First-principles data

[PBEsol+D3(BJ)] copper germanium sulfide (Cu₂GeS₃) (Imm2), +1.5% biaxial strain in the (001) plane: near-Fermi-level density of states (DOS, window half-width ≈ 0.2 eV) = 0.107 states/eV per atom
[MN15-L] Sc2C (P-3m1): near-Fermi-level density of states (DOS, window half-width ≈ 0.2 eV) = 0.725 states/eV per atom, mean Fermi velocity ⟨vF⟩ = 2.305 10⁵ m/s
[PBEsol+D3(BJ)] Al1 Cu2 Ga5 La2 (Amm2), +2.4% uniaxial strain along [001]: near-Fermi-level density of states (DOS, window half-width ≈ 0.2 eV) = 0.339 states/eV per atom
[GFN1-xTB (tight binding)] Al1 B4 N1 P4 (R3m): near-Fermi-level density of states (DOS, window half-width ≈ 0.2 eV) = 0.092 states/eV per atom